First-principles data

chromium thiophosphate (CrPS4) (C2/m, #12) (for T = 600 K) was studied in r2SCAN+rVV10, where its cubic forces at classical thermal displacements percent of harmonic equals 22, its four phonon percent of heat carrying phonons scattering equals 11 and its tunnelling percent of conductivity equals 3.
Within r2SCAN+rVV10, Cl6Eu4O (P63mc, #186) (for T = 300 K) is found to have a cubic forces at classical thermal displacements percent of harmonic of 21, a four phonon percent of heat carrying phonons scattering of 12 and a tunnelling percent of conductivity of 20.